Ag$_{2}$Ca in Imma / DFT (r2SCAN) / elastic stiffness C11: 88.6 GPa / elastic stiffness C12: 32.7 GPa / elastic stiffness C13: 64.2 GPa / elastic stiffness C22: 72.5 GPa / elastic stiffness C23: 35.4 GPa / elastic stiffness C33: 88.0 GPa